First-principles data

clean Ru(0001) vs. amorphous SiO<sub>2</sub> with 4.1 OH/nm², initial uptake of tricarbonyl(trimethylenemethane)ruthenium after the inhibitor C6H6 (100 Pa; a layer with a one-molecule gap in each cell wherever it stays), precursor pressure at the surface 10 Pa
functional: transition-state theory on r2SCAN+rVV10 (no better than guessing on published processes)
remark: this method missed its lab check on sticking probabilities; first steps on ideal surfaces, not a film's selectivity; one patch of a glass that a learned potential made; the limits are for a further step that takes 1 s or no time; the reference surface relaxed to a lower form; the slab has a lower form; this approach missed its lab check on selectivity; uptake on Ru(0001) may be too high
lower limit of log_10[R<sub>uptake</sub>(Ru(0001))/R<sub>uptake</sub>(SiO<sub>2</sub>)] at 250 °C: 7.3
upper limit of log10 of the uptake rate on Ru(0001) over that on SiO<sub>2</sub> at 250 °C: 8.8